- AsGa6NP4 [P3m1]: rev-vdW-DF2 cell volume per atom 19.5 Å³/atom
- AlGaGe2Ta8 [P422], +2.4% (001) biaxial strain: HISS+SOC cell volume per atom 17.2 Å³/atom